Calculated properties

crystal	symmetry	system	theory	remark	result
Rb2ScAgF6	R-3	-	r2SCANh	-	computed largest Eg near the Fermi energy 4.873 eV; computed occupied-unoccupied gap 4.873 eV
L12 Pt3Sn	Pm-3m	beryllium-on-platinum substitution, 4.17% Be substitution	HSE	-	average DOS within approximately ±0.4 eV of the Fermi level 0.212 states/eV per atom
RuPtNi2Al2	-	(110)-oriented slab, ~8 Å thick, outermost Al replaced by Cu	GGA-PBEsol	-	magnetic moment per atom 0.04 μB per atom
Ti2Pt	-	(100)-oriented slab, ~8 Å thick, outermost Pt replaced by Ag	MS0	-	WF 3.66 eV
Y3GaO	Cmcm	Al substituting for Ga, 1 in 6	PET-OMAD-S (machine-learned potential)	-	ΔE_sub 0.61 eV
Pb4SnSTe4	Cm	bismuth-on-tellurium substitution (site 4 of 4), 1 out of 12	HSE	-	computed largest Eg near the Fermi energy 0.584 eV; computed occupied-unoccupied gap 0.000 eV
SrMgCu10	Pmmm	neutral interstitial copper, 24 atoms/cell	LDA	-	average DOS within approximately ±0.4 eV of the Fermi level 0.334 states/eV per atom
Ti4FeNi	Cmmm	-	r²SCAN	-	lattice parameter along the a axis 4.207 Å; b 9.684 Å; c-axis length 4.195 Å; ρ_calc 5.947 g/cm^3; mean distance to the closest neighbouring atom 2.578 Å; shortest interatomic distance 2.573 Å
LaCu2Sb2S2O4	I4/mmm	neutral Sb vacancy, 44-atom cell	rVV10	-	average DOS within approximately ±0.4 eV of the Fermi level 0.447 states/eV per atom
MoWVSe6	Cm	-	r2SCAN+D3(BJ)	-	ρ_calc 7.287 g/cm^3; mean distance to the closest neighbouring atom 2.501 Å; lattice parameter along the a axis 13.01 Å; b 3.306 Å; c-axis length 9.989 Å; interaxial angle β in the conventional cell 121.4 deg
Pb5SnS5Te	Cm	neutral interstitial lead, vs. pure elements, 36 atoms/cell	MACE-MPA-0 (machine-learned potential)	doubtful: it includes the strain energy of another functional's geometry	formation energy E_f 1.19 eV
AgCuZn2(100)	I-4m2	slab thickness = 7.4 Å	SCAN+rVV10	-	average DOS within approximately ±0.2 eV of the Fermi level 0.299 states/eV per atom
Bi4S3O3	Cc	-	GGA-PBEsol	-	average electron effective mass 1.14 m0
Ta5Ga3	I4/mcm	-	GAM	-	average DOS within approximately ±0.4 eV of the Fermi level 0.602 states/eV per atom
Ba2Zn	-	(110)-oriented slab, ~12 Å thick, outermost Ba replaced by Sr	HSE	-	computed band gap 0.00 eV
Mg5GaSn	P4/mmm	zinc-on-gallium substitution, 1 out of 8	r²SCAN	-	lattice parameter along the a axis 4.643 Å; c-axis length 7.143 Å; mean dopant–neighbour distance over the 8 closest atoms 2.739 Å; change in average atomic volume -0.153 %
Yb2PdIr3	R-3m	-	r2SCAN-L	-	E_form -0.75 eV atom⁻¹
SrNbO3	R-3c	neutral Nb vacancy, 40-atom cell	r²SCAN	doubtful	average DOS within approximately ±0.4 eV of the Fermi level 0.135 states/eV per atom
ordered Y2AgIn0.5Ga0.5	R-3m	-	PET-OMAD-S (machine-learned potential)	-	frequency of the lowest Γ-point optical mode (negative values denote imaginary frequencies) 52.03 cm-1
PdPt4Ag3	Amm2	-	EAM (force field)	-	bulk modulus B 182 GPa
ordered Mg0.4Cd0.6Se0.6Te0.4	Cm	neutral vacant tellurium site (next to 1 Cd and 3 Mg), 30 atoms/cell	HSE	-	computed largest Eg near the Fermi energy 0.937 eV; computed occupied-unoccupied gap 0.937 eV
ZrS2(100)	P21/m	slab thickness = 4.8 Å	GGA-PBEsol	-	CBM depth below vacuum 5.11 eV
TiRuCoAl(110)	F-43m	slab thickness = 4.2 Å	LDA	-	WF 4.83 eV
CaTlInPbBr6	R3	-	GGA-PBEsol	-	bulk modulus B 21 GPa
Zr2TaGe2	P4/mbm	neutral vacant zirconium site, 40 atoms/cell	r2SCAN+D3(BJ)	-	average DOS within approximately ±0.4 eV of the Fermi level 0.490 states/eV per atom
ordered Al2Zr0.5Ti0.5O5	Amm2	neutral vacant aluminum site (site 2 of 2), 48 atoms/cell	mBEEF	-	net spin magnetisation per cell 3.001 μB; largest local magnetic moment (spin contribution) 0.688 μB
Cd2Zn3STe4	R3m	-	r2SCAN+rVV10	-	computed smallest direct gap 0.576 eV
CaPd7	Fm-3m	-	optB86b-vdW	-	average DOS within approximately ±0.4 eV of the Fermi level 1.181 states/eV per atom
UCrO4	P21/c	-	HSE	-	largest local magnetic moment (spin contribution) 2.390 μB
Ge4Te3Se	R-3m	-	r2SCAN+rVV10	doubtful: it includes the strain energy of another functional's geometry	mixing enthalpy with respect to R-3m GeTe and R-3m GeSe 6.614 meV/atom
Zn6S3Se2Te	Cm	phosphorus-on-sulfur substitution (site 2 of 3), 1 out of 9	r²SCAN	-	ΔE_sub 2.12 eV
ordered In0.375Ga0.25Al0.375N	Cmm2	neutral vacant gallium site (site 1 of 2), 32 atoms/cell	HSE	doubtful: a hybrid seldom loses a moment, so this one has probably kept a false state from its start	computed largest Eg near the Fermi energy 1.335 eV; computed occupied-unoccupied gap 0.000 eV; net spin magnetisation per cell 0.000 μB; largest local magnetic moment (spin contribution) 0.000 μB